First-principles data

In on Zn's site in Zn4SeS3 in P-43m (an ordered alloy) was studied in HSE06 hybrid DFT (remark: this charge state isn't settled), where its In–S nearest-neighbour bond length for charge +1 equals 2.46 Å, its off-centre displacement of the In atom at charge +1 equals 0.03 Å, its In–S nearest-neighbour bond length for charge -1 equals 2.66 Å and its off-centre displacement of the In atom at charge -1 equals 0.86 Å.